DFT results

According to ωB97M-V//ωB97X-D3(BJ), gaseous Ca(O2CH)2 (name: bis(formato)calcium) has a change in the cation's energy on relaxing from the neutral's geometry (the cation is rearranged) of -1.12 eV.
According to r2SCAN+rVV10, a (001)-oriented SrRuO₃/P4mm-PbTiO₃/SrRuO₃ heterostructure with RuO₂-terminated electrodes under short-circuit boundary conditions (17 cation planes thick, ending in PbO, cubic perovskite SrRuO3 strained to fit the film, abrupt single-domain model, with Sr in place of all the outermost cations at its top interface, polarized toward the top interface, planes counted from the interface that the polarization points away from) (remark: not checked against measurements) has an out-of-plane polar cation-anion offset in cation plane 7 of 0.23 Å, an out-of-plane polar cation-anion offset in cation plane 8 of 0.19 Å, an out-of-plane polar cation-anion offset in cation plane 9 of 0.23 Å, an out-of-plane polar cation-anion offset in cation plane 10 of 0.19 Å, an out-of-plane polar cation-anion offset in cation plane 11 of 0.23 Å and an out-of-plane polar cation-anion offset in cation plane 12 of 0.19 Å.